{"formula": "triclinic CoAgSnGe2", "sg": "P1", "xc": "DFT (r2SCAN)", "net magnetic moment μ [μB/atom]": 0.00}
{"formula": "LiClO4", "sg": "Pnma", "xc": "DFT (r2SCAN)", "net magnetic moment μ [μB/atom]": 0.00}
{"formula": "orthorhombic NaMg5Ni2O8", "sg": "Immm", "xc": "r²SCAN+U", "remark": "the magnetic order is undecided", "net magnetic moment μ [μB/atom]": 0.19}
{"formula": "monoclinic Nd2MgIrO6", "sg": "P2_1/c", "xc": "DFT (r2SCAN)", "remark": "4f moments left out; the magnetic order is undecided", "net magnetic moment μ [μB/atom]": 0.00}
{"formula": "monoclinic Pb2Au4O8(O2)", "sg": "P2/c", "xc": "r²SCAN+rVV10", "net magnetic moment μ [μB/atom]": 0.00}
{"formula": "orthorhombic Sr2NiGa5Si", "sg": "Cmcm", "xc": "DFT (r2SCAN)", "net magnetic moment μ [μB/atom]": 0.00}
{"formula": "triclinic LaCu2MnFeTc3O12", "sg": "P1", "xc": "r²SCAN+U+rVV10", "remark": "the magnetic order is undecided", "net magnetic moment μ [μB/atom]": 0.00}
{"formula": "monoclinic Cu3V2O6", "sg": "C2/m", "xc": "r²SCAN+U", "net magnetic moment μ [μB/atom]": 0.09}
{"formula": "monoclinic Cs8MoAs14S4", "sg": "C2", "xc": "r²SCAN+rVV10", "net magnetic moment μ [μB/atom]": 0.00}
{"formula": "orthorhombic MnTiO4", "sg": "Pmn2_1", "xc": "DFT (r2SCAN)", "net magnetic moment μ [μB/atom]": 0.00}
{"formula": "CsRb5Te3", "sg": "P3m1", "xc": "HSEsol", "net magnetic moment μ [μB/atom]": 0.00}
{"formula": "tetragonal Lu2CuO4", "sg": "I4/mmm", "xc": "r²SCAN+U", "net magnetic moment μ [μB/atom]": 0.00}
{"formula": "monoclinic ScIrS3", "sg": "P2_1/c", "xc": "r²SCAN+rVV10", "net magnetic moment μ [μB/atom]": 0.00}
{"formula": "monoclinic Sc2HfN", "sg": "C2/m", "xc": "DFT (r2SCAN)", "remark": "the magnetic order is undecided", "net magnetic moment μ [μB/atom]": 0.15}
{"formula": "monoclinic BaMgSn2Se6", "sg": "P2_1/c", "xc": "DFT (r2SCAN)", "net magnetic moment μ [μB/atom]": 0.00}
{"formula": "Ag4PtSe3", "sg": "P63/mmc", "xc": "r²SCAN+rVV10", "net magnetic moment μ [μB/atom]": 0.00}
{"formula": "rhombohedral Sn3Se5", "sg": "R-3m", "xc": "r²SCAN+rVV10", "net magnetic moment μ [μB/atom]": 0.00}
{"formula": "rhombohedral InRuO3", "sg": "R3c", "xc": "DFT (r2SCAN)", "net magnetic moment μ [μB/atom]": 0.20}
{"formula": "cubic PrTh3", "sg": "Pm-3m", "xc": "DFT (r2SCAN)", "remark": "4f moments left out", "net magnetic moment μ [μB/atom]": 0.00}
{"formula": "rhombohedral Ti3WN6", "sg": "R-3m", "xc": "DFT (r2SCAN)", "net magnetic moment μ [μB/atom]": 0.00}
{"formula": "triclinic HgBeO2", "sg": "P1", "xc": "r²SCAN+rVV10", "net magnetic moment μ [μB/atom]": 0.00}
{"formula": "NaMn3AlO8", "sg": "R-3m", "xc": "hybrid DFT (HSE06)", "remark": "the magnetic order is undecided", "net magnetic moment μ [μB/atom]": 0.69}
{"formula": "tetragonal TiCo2Zn", "sg": "I4/mmm", "xc": "DFT (r2SCAN)", "net magnetic moment μ [μB/atom]": 0.00}
{"formula": "rhombohedral Ti6FeC7", "sg": "R-3", "xc": "DFT (r2SCAN)", "net magnetic moment μ [μB/atom]": 0.00}
{"formula": "monoclinic ZrMo2O7", "sg": "P2_1/c", "xc": "r²SCAN+rVV10", "net magnetic moment μ [μB/atom]": 0.00}
{"formula": "monoclinic Ga2Sn2O5", "sg": "P2_1/c", "xc": "r²SCAN+rVV10", "net magnetic moment μ [μB/atom]": 0.00}
{"formula": "orthorhombic NaAgCuAuS2", "sg": "Pbcm", "xc": "DFT (r2SCAN)", "net magnetic moment μ [μB/atom]": 0.00}
{"formula": "tetragonal ZnNi2O4", "sg": "I4_1/a", "xc": "r²SCAN+U", "net magnetic moment μ [μB/atom]": 0.29}
{"formula": "orthorhombic ZrGaSi2", "sg": "Pmmn", "xc": "DFT (r2SCAN)", "net magnetic moment μ [μB/atom]": 0.00}
{"formula": "cubic InGe5N7", "sg": "F-43m", "xc": "DFT (r2SCAN)", "net magnetic moment μ [μB/atom]": 0.00}
{"formula": "tetragonal NaCuO", "sg": "I4/mmm", "xc": "DFT (r2SCAN)", "net magnetic moment μ [μB/atom]": 0.00}
{"formula": "In4As2Se3", "sg": "Cc", "xc": "r²SCAN+rVV10", "net magnetic moment μ [μB/atom]": 0.00}